* Y2RuAg (P4/mmm): r2SCAN D_calc 7.38 g/cc, decomposition energy (negative if stable) -34 meV/atom, cohesive energy per atom 4.75 eV/atom, electronic density of states at the Fermi level N(EF) 0.53 per eV per atom
* ordered GeSe0.75S0.25(1-12) (No. 2): r2SCAN+D4 surface energy γ 0.30 J/m2
* La2Mg3Ag9 (No. 21): r2SCAN atomic volume 20.6 Å^3/atom
* Sn3WO6(010) (No. 15): r2SCAN+rVV10 (remark: the crystal distorts in a learned potential) semilocal ionization energy 4.72 eV, electron affinity χ from a semilocal functional 3.39 eV